Relaxed structures from a DFT study of Mo on Si's site at the 90° Shockley partial in Si (Fd-3m)

They can include metastable forms and reference structures, such as a clean host or a free molecule. Learned potentials proposed many of the starting structures, and made any amorphous part.

The defect in the dipole's cell (MoSi575, net moment 2 μB), relaxed in r2SCAN:
576
Lattice="18.8433 -18.9121 -0.0004 21.0148 18.9121 -0.0003 0 0 15.3992" pbc="T T T"
Si 23.084 -12.99 0.045
Si 18.673 -12.201 0.042
Si 25.257 -12.157 0.035
Si 11.94 -9.834 0.035
Si 14.177 -9.039 0.001
Si 9.705 -5.786 0.049
Si 30.726 5.846 0.036
Si 26.254 9.059 0
Si 28.492 9.862 0.034
Si 15.169 12.169 0.037
Si 21.754 12.212 0.042
Si 17.342 13 0.045
Si 21.011 -16.15 0.107
Si 16.565 -15.348 0.098
Si 16.458 -12.988 0.051
Si 7.473 -6.651 0.054
Si 9.695 -3.37 0.07
Si 31.773 -2.878 0.13
Si 5.066 -2.746 0.113
Si 35.372 2.754 0.117
Si 8.648 2.898 0.128
Mo 30.718 3.345 0.09
Si 4.343 3.57 0.104
Si 32.966 6.682 0.053
Si 23.969 13 0.052
Si 17.245 15.352 0.103
Si 23.87 15.36 0.098
Si 19.421 16.161 0.108
Si 37.949 -0.394 0.201
Si 2.482 0.404 0.201
Si 4.739 -0.391 0.266
Si 35.692 0.398 0.272
Si 31.338 -0.595 0.549
Si 9.09 0.619 0.534
Si 29.058 -0.608 1.42
Si 11.36 0.629 1.422
Si 15.743 -0.395 1.686
Si 22.409 -0.386 1.748
Si 18.005 0.396 1.747
Si 24.67 0.403 1.686
Si 26.371 -5.922 1.839
Si 26.434 -3.584 1.798
Si 13.148 -3.472 1.823
Si 19.898 -3.54 1.822
Si 28.65 -2.893 1.781
Si 15.449 -2.74 1.815
Si 22.134 -2.735 1.81
Si 18.283 2.745 1.81
Si 24.959 2.751 1.817
Si 11.776 2.91 1.781
Si 27.26 3.484 1.819
Si 13.991 3.596 1.798
Si 20.519 3.551 1.821
Si 14.053 5.935 1.838
Si 15.297 -9.835 1.931
Si 21.948 -9.842 1.916
Si 28.521 -9.797 1.861
Si 17.528 -9.052 1.918
Si 24.144 -9.036 1.904
Si 30.739 -6.788 1.857
Si 17.56 -6.689 1.874
Si 24.165 -6.692 1.862
Si 13.085 -5.852 1.879
Si 19.792 -5.899 1.864
Si 20.63 5.911 1.862
Si 27.339 5.864 1.873
Si 16.259 6.704 1.861
Si 22.863 6.702 1.872
Si 9.687 6.799 1.857
Si 16.281 9.048 1.904
Si 22.897 9.065 1.917
Si 11.904 9.808 1.861
Si 25.129 9.849 1.93
Si 18.477 9.854 1.916
Si 17.703 -16.141 2.032
Si 19.898 -15.347 2.024
Si 13.095 -13.013 1.986
Si 19.789 -12.992 1.973
Si 15.322 -12.207 1.971
Si 21.986 -12.196 1.964
Si 10.814 -9.022 1.961
Si 10.827 -6.617 1.962
Si 32.916 -5.98 1.966
Si 6.317 -5.883 1.985
Si 32.857 -3.648 2.041
Si 6.244 -3.512 2.025
Si 34.995 -2.773 2.043
Si 8.465 -2.647 2.031
Si 5.44 2.77 2.04
Si 34.218 3.529 2.038
Si 7.568 3.662 2.041
Si 7.508 5.993 1.966
Si 29.594 6.644 1.96
Si 29.605 9.046 1.965
Si 18.442 12.208 1.964
Si 25.106 12.22 1.97
Si 20.639 13.003 1.974
Si 20.535 15.359 2.025
Si 22.732 16.153 2.031
Si 1.412 -0.399 2.119
Si 39.019 0.41 2.12
Si 32.029 2.605 2.093
Si 34.642 -0.43 2.224
Si 5.806 0.423 2.214
Si 8.086 -0.31 2.394
Si 32.367 0.279 2.429
Si 12.373 -0.303 3.417
Si 28.046 0.318 3.413
Si 25.752 -0.394 3.585
Si 14.667 0.407 3.586
Si 29.648 -3.75 3.732
Si 16.55 -3.538 3.747
Si 23.202 -3.528 3.738
Si 18.812 -2.75 3.743
Si 25.425 -2.738 3.714
Si 12.024 -2.645 3.74
Si 19.08 -0.399 3.679
Si 21.334 0.409 3.679
Si 14.997 2.75 3.715
Si 28.397 2.659 3.732
Si 21.602 2.76 3.744
Si 17.218 3.54 3.738
Si 23.862 3.549 3.748
Si 10.774 3.759 3.732
Si 18.641 -9.839 3.848
Si 25.226 -9.824 3.834
Si 20.855 -9.046 3.836
Si 27.423 -9.05 3.788
Si 14.198 -6.666 3.809
Si 20.885 -6.688 3.793
Si 27.425 -6.73 3.768
Si 29.644 -6.054 3.77
Si 16.452 -5.901 3.794
Si 23.1 -5.885 3.781
Si 17.324 5.897 3.781
Si 23.97 5.912 3.791
Si 10.78 6.064 3.77
Si 12.999 6.74 3.768
Si 19.538 6.701 3.792
Si 26.226 6.677 3.803
Si 13.002 9.06 3.788
Si 19.571 9.059 3.836
Si 15.198 9.836 3.834
Si 21.785 9.852 3.847
Si 16.461 -12.986 3.902
Si 23.084 -12.991 3.895
Si 18.675 -12.199 3.892
Si 25.256 -12.157 3.885
Si 11.93 -9.847 3.884
Si 14.169 -9.047 3.851
Si 7.473 -6.649 3.906
Si 9.705 -5.785 3.899
Si 9.695 -3.369 3.92
Si 30.729 3.384 3.92
Si 30.72 5.799 3.892
Si 32.951 6.666 3.904
Si 26.254 9.058 3.85
Si 28.491 9.866 3.888
Si 15.169 12.17 3.886
Si 21.754 12.212 3.893
Si 17.344 12.998 3.898
Si 23.969 13 3.901
Si 23.87 15.36 3.948
Si 21.01 -16.151 3.958
Si 16.575 -15.344 3.954
Si 31.778 -2.902 3.987
Si 5.066 -2.746 3.963
Si 35.386 2.759 3.975
Si 8.648 2.898 3.978
Si 4.343 3.569 3.954
Si 17.246 15.348 3.96
Si 19.421 16.161 3.959
Si 4.739 -0.39 4.116
Si 37.953 -0.393 4.054
Si 2.482 0.404 4.051
Si 35.699 0.401 4.123
Si 31.333 -0.63 4.404
Si 9.09 0.62 4.384
Si 29.058 -0.619 5.269
Si 11.36 0.629 5.272
Si 15.742 -0.395 5.536
Si 24.676 0.407 5.534
Si 26.43 -3.586 5.647
Si 28.645 -2.901 5.63
Si 22.414 -0.385 5.596
Si 18.004 0.396 5.597
Si 11.775 2.911 5.631
Si 13.989 3.597 5.647
Si 28.521 -9.797 5.711
Si 30.739 -6.787 5.707
Si 17.56 -6.69 5.723
Si 24.165 -6.692 5.711
Si 13.084 -5.853 5.729
Si 19.793 -5.899 5.713
Si 26.37 -5.924 5.688
Si 13.148 -3.472 5.672
Si 19.9 -3.54 5.671
Si 15.448 -2.74 5.665
Si 22.136 -2.734 5.659
Si 18.282 2.745 5.66
Si 24.972 2.752 5.662
Si 27.275 3.484 5.667
Si 20.517 3.552 5.672
Si 14.053 5.935 5.688
Si 20.63 5.911 5.712
Si 27.339 5.864 5.725
Si 16.258 6.705 5.71
Si 22.863 6.702 5.721
Si 9.687 6.799 5.707
Si 11.905 9.809 5.711
Si 13.093 -13.015 5.834
Si 19.789 -12.991 5.824
Si 15.32 -12.208 5.82
Si 21.986 -12.196 5.814
Si 15.295 -9.837 5.78
Si 21.948 -9.842 5.766
Si 17.527 -9.053 5.767
Si 10.814 -9.024 5.81
Si 24.144 -9.036 5.754
Si 10.827 -6.619 5.811
Si 32.919 -5.986 5.82
Si 6.316 -5.882 5.836
Si 7.509 5.993 5.816
Si 29.598 6.629 5.806
Si 16.281 9.049 5.754
Si 29.609 9.035 5.809
Si 22.897 9.065 5.767
Si 25.129 9.849 5.779
Si 18.477 9.853 5.767
Si 18.442 12.207 5.816
Si 25.106 12.22 5.82
Si 20.639 13.004 5.824
Si 17.706 -16.141 5.886
Si 19.9 -15.346 5.876
Si 32.86 -3.657 5.899
Si 6.244 -3.51 5.875
Si 34.987 -2.759 5.891
Si 8.465 -2.647 5.881
Si 31.961 2.66 5.886
Si 5.442 2.77 5.889
Si 34.184 3.524 5.873
Si 7.57 3.662 5.89
Si 20.534 15.359 5.876
Si 22.731 16.153 5.881
Si 1.413 -0.399 5.971
Si 39.021 0.411 5.972
Si 34.622 -0.412 6.067
Si 5.806 0.423 6.064
Si 8.086 -0.31 6.244
Si 32.34 0.323 6.251
Si 12.373 -0.304 7.266
Si 28.048 0.314 7.265
Si 25.753 -0.395 7.434
Si 14.666 0.406 7.436
Si 19.081 -0.399 7.527
Si 21.336 0.41 7.527
Si 27.424 -9.048 7.638
Si 20.885 -6.688 7.642
Si 27.426 -6.728 7.617
Si 29.645 -6.051 7.62
Si 16.452 -5.901 7.643
Si 23.099 -5.885 7.631
Si 29.65 -3.746 7.581
Si 16.551 -3.538 7.596
Si 23.202 -3.528 7.588
Si 18.812 -2.75 7.592
Si 25.424 -2.739 7.564
Si 12.024 -2.645 7.589
Si 14.994 2.75 7.564
Si 28.397 2.657 7.585
Si 21.606 2.761 7.59
Si 17.215 3.541 7.587
Si 23.868 3.55 7.592
Si 10.774 3.758 7.582
Si 17.323 5.897 7.63
Si 23.97 5.912 7.641
Si 10.78 6.063 7.62
Si 12.999 6.74 7.618
Si 19.537 6.701 7.641
Si 13.002 9.06 7.638
Si 23.086 -12.99 7.745
Si 18.673 -12.2 7.742
Si 25.258 -12.157 7.735
Si 11.93 -9.847 7.734
Si 18.639 -9.84 7.697
Si 25.227 -9.823 7.684
Si 14.169 -9.047 7.701
Si 20.854 -9.047 7.686
Si 14.198 -6.666 7.658
Si 9.705 -5.786 7.748
Si 30.718 5.799 7.745
Si 26.226 6.677 7.655
Si 19.57 9.059 7.686
Si 26.255 9.058 7.699
Si 15.199 9.834 7.686
Si 21.785 9.853 7.696
Si 28.493 9.861 7.732
Si 15.17 12.167 7.739
Si 21.753 12.213 7.742
Si 17.342 13.003 7.746
Si 21.016 -16.15 7.806
Si 16.557 -15.347 7.798
Si 16.458 -12.987 7.751
Si 7.474 -6.652 7.753
Si 9.695 -3.37 7.769
Si 31.776 -2.885 7.831
Si 5.066 -2.745 7.813
Si 35.359 2.758 7.814
Si 8.648 2.898 7.828
Si 30.727 3.383 7.771
Si 4.347 3.57 7.804
Si 32.95 6.665 7.753
Si 23.968 13 7.751
Si 17.241 15.355 7.807
Si 23.87 15.36 7.798
Si 19.418 16.163 7.808
Si 37.945 -0.392 7.902
Si 2.483 0.405 7.901
Si 4.74 -0.39 7.966
Si 35.687 0.402 7.969
Si 31.335 -0.606 8.241
Si 9.089 0.62 8.234
Si 29.062 -0.618 9.121
Si 11.36 0.629 9.122
Si 15.742 -0.395 9.385
Si 22.412 -0.385 9.445
Si 18.003 0.396 9.445
Si 24.675 0.405 9.383
Si 26.371 -5.924 9.538
Si 26.431 -3.586 9.497
Si 13.147 -3.472 9.522
Si 19.899 -3.54 9.521
Si 28.646 -2.9 9.481
Si 15.447 -2.74 9.514
Si 22.135 -2.734 9.509
Si 18.28 2.745 9.507
Si 24.969 2.751 9.511
Si 11.776 2.91 9.481
Si 27.271 3.483 9.518
Si 13.99 3.596 9.498
Si 20.514 3.552 9.516
Si 14.053 5.935 9.538
Si 15.295 -9.836 9.63
Si 21.949 -9.842 9.615
Si 28.521 -9.797 9.56
Si 17.527 -9.053 9.617
Si 24.144 -9.036 9.603
Si 30.739 -6.787 9.556
Si 17.559 -6.69 9.573
Si 24.165 -6.692 9.561
Si 13.084 -5.853 9.578
Si 19.792 -5.899 9.562
Si 20.629 5.911 9.561
Si 27.338 5.864 9.577
Si 16.259 6.704 9.561
Si 22.862 6.703 9.57
Si 9.687 6.799 9.557
Si 16.281 9.047 9.605
Si 22.897 9.065 9.616
Si 11.905 9.809 9.561
Si 25.129 9.849 9.628
Si 18.477 9.855 9.616
Si 17.706 -16.14 9.725
Si 19.901 -15.346 9.721
Si 13.093 -13.014 9.684
Si 19.79 -12.991 9.672
Si 15.32 -12.207 9.67
Si 21.987 -12.196 9.663
Si 10.814 -9.023 9.66
Si 10.827 -6.619 9.661
Si 32.917 -5.98 9.667
Si 6.316 -5.882 9.682
Si 32.855 -3.648 9.744
Si 6.244 -3.51 9.723
Si 34.985 -2.756 9.742
Si 8.465 -2.647 9.731
Si 31.959 2.661 9.732
Si 5.441 2.77 9.74
Si 34.182 3.526 9.726
Si 7.569 3.662 9.741
Si 7.509 5.993 9.666
Si 29.595 6.635 9.656
Si 29.608 9.039 9.658
Si 18.441 12.209 9.665
Si 25.105 12.22 9.669
Si 20.638 13.004 9.673
Si 20.533 15.36 9.724
Si 22.731 16.153 9.731
Si 1.411 -0.399 9.819
Si 39.018 0.411 9.819
Si 34.618 -0.409 9.92
Si 5.806 0.423 9.914
Si 8.086 -0.31 10.094
Si 32.336 0.323 10.104
Si 12.373 -0.304 11.116
Si 28.045 0.312 11.115
Si 25.749 -0.397 11.284
Si 14.667 0.406 11.286
Si 29.651 -3.747 11.431
Si 16.55 -3.538 11.445
Si 23.201 -3.529 11.437
Si 18.811 -2.75 11.441
Si 25.423 -2.74 11.413
Si 12.024 -2.645 11.439
Si 19.078 -0.399 11.376
Si 21.332 0.408 11.374
Si 14.996 2.749 11.414
Si 28.388 2.654 11.437
Si 21.596 2.76 11.436
Si 17.218 3.54 11.438
Si 23.853 3.551 11.433
Si 10.774 3.758 11.432
Si 18.641 -9.839 11.546
Si 25.227 -9.824 11.533
Si 20.855 -9.046 11.535
Si 27.424 -9.049 11.487
Si 14.198 -6.665 11.508
Si 20.885 -6.688 11.492
Si 27.426 -6.729 11.467
Si 29.646 -6.052 11.47
Si 16.452 -5.9 11.493
Si 23.099 -5.886 11.48
Si 17.323 5.896 11.481
Si 23.967 5.913 11.489
Si 10.78 6.063 11.47
Si 12.999 6.74 11.468
Si 19.538 6.7 11.491
Si 26.223 6.678 11.505
Si 13.002 9.06 11.488
Si 19.571 9.059 11.535
Si 26.253 9.06 11.549
Si 15.198 9.836 11.535
Si 21.785 9.852 11.546
Si 16.576 -15.344 11.641
Si 16.462 -12.985 11.599
Si 23.084 -12.99 11.594
Si 18.676 -12.198 11.591
Si 25.257 -12.157 11.585
Si 11.93 -9.846 11.584
Si 14.17 -9.046 11.551
Si 7.472 -6.648 11.601
Si 9.705 -5.785 11.598
Si 9.695 -3.37 11.619
Si 30.714 3.399 11.609
Si 30.717 5.809 11.594
Si 32.951 6.667 11.603
Si 28.49 9.867 11.578
Si 15.168 12.17 11.587
Si 21.753 12.212 11.592
Si 17.341 13.003 11.596
Si 23.968 13 11.601
Si 23.87 15.36 11.647
Si 21.011 -16.15 11.656
Si 31.775 -2.883 11.682
Si 5.066 -2.746 11.662
Si 2.482 0.404 11.75
Si 35.386 2.761 11.65
Si 8.648 2.898 11.678
Si 4.343 3.569 11.654
Si 17.241 15.356 11.656
Si 19.418 16.162 11.658
Si 4.739 -0.391 11.815
Si 37.948 -0.392 11.751
Si 35.691 0.405 11.818
Si 31.329 -0.604 12.097
Si 9.09 0.619 12.084
Si 29.051 -0.622 12.974
Si 11.36 0.628 12.971
Si 15.743 -0.395 13.235
Si 24.665 0.402 13.231
Si 26.428 -3.589 13.346
Si 28.643 -2.905 13.33
Si 22.406 -0.387 13.293
Si 18.005 0.396 13.296
Si 11.776 2.91 13.331
Si 13.99 3.596 13.347
Si 28.521 -9.797 13.411
Si 30.739 -6.787 13.407
Si 17.56 -6.689 13.423
Si 24.163 -6.694 13.41
Si 13.085 -5.852 13.428
Si 19.792 -5.899 13.412
Si 26.369 -5.927 13.387
Si 13.148 -3.472 13.372
Si 19.898 -3.54 13.37
Si 15.448 -2.74 13.364
Si 22.133 -2.736 13.358
Si 18.283 2.745 13.359
Si 24.943 2.75 13.35
Si 27.235 3.481 13.351
Si 20.518 3.551 13.37
Si 14.053 5.934 13.388
Si 20.629 5.91 13.411
Si 27.334 5.863 13.425
Si 16.259 6.704 13.411
Si 22.862 6.702 13.421
Si 9.687 6.799 13.407
Si 11.904 9.809 13.411
Si 13.099 -13.008 13.533
Si 19.788 -12.992 13.523
Si 15.325 -12.203 13.518
Si 21.985 -12.197 13.513
Si 15.298 -9.833 13.48
Si 21.947 -9.843 13.465
Si 17.529 -9.051 13.466
Si 10.814 -9.023 13.51
Si 24.143 -9.037 13.453
Si 10.826 -6.618 13.511
Si 32.917 -5.979 13.518
Si 6.317 -5.883 13.534
Si 32.019 2.665 13.522
Si 7.508 5.993 13.516
Si 29.587 6.648 13.498
Si 16.281 9.048 13.454
Si 29.603 9.049 13.503
Si 22.897 9.065 13.466
Si 25.129 9.849 13.479
Si 18.477 9.854 13.465
Si 18.441 12.208 13.513
Si 25.105 12.22 13.52
Si 20.639 13.004 13.523
Si 17.702 -16.141 13.579
Si 19.898 -15.347 13.573
Si 32.856 -3.647 13.595
Si 6.244 -3.512 13.574
Si 34.986 -2.757 13.591
Si 8.465 -2.648 13.581
Si 5.44 2.77 13.589
Si 34.226 3.533 13.563
Si 7.568 3.662 13.59
Si 20.535 15.359 13.574
Si 22.731 16.153 13.58
Si 1.412 -0.399 13.669
Si 39.019 0.411 13.668
Si 34.624 -0.408 13.768
Si 5.806 0.423 13.764
Si 8.086 -0.31 13.943
Si 32.344 0.331 13.952
Si 12.373 -0.304 14.966
Si 28.001 0.277 14.962
Si 25.721 -0.421 15.132
Si 14.667 0.406 15.136
Si 19.081 -0.398 15.228
Si 21.336 0.409 15.227
Si 27.423 -9.048 15.338
Si 20.881 -6.692 15.342
Si 27.426 -6.728 15.317
Si 29.645 -6.051 15.32
Si 16.455 -5.897 15.343
Si 23.095 -5.892 15.331
Si 29.65 -3.746 15.282
Si 16.552 -3.536 15.296
Si 23.191 -3.539 15.288
Si 25.41 -2.757 15.263
Si 18.813 -2.749 15.292
Si 12.024 -2.645 15.289
Si 28.312 2.612 15.263
Si 14.997 2.749 15.264
Si 21.604 2.761 15.291
Si 17.218 3.54 15.288
Si 23.865 3.55 15.293
Si 10.774 3.758 15.282
Si 17.324 5.897 15.33
Si 23.969 5.913 15.341
Si 10.78 6.063 15.319
Si 12.999 6.74 15.317
Si 19.538 6.7 15.341
Si 13.002 9.06 15.338
Si 18.638 -9.842 15.397
Si 25.227 -9.823 15.383
Si 20.853 -9.05 15.385
Si 14.201 -6.66 15.358
Si 26.224 6.678 15.355
Si 19.571 9.059 15.385
Si 15.199 9.835 15.384
Si 21.785 9.852 15.396
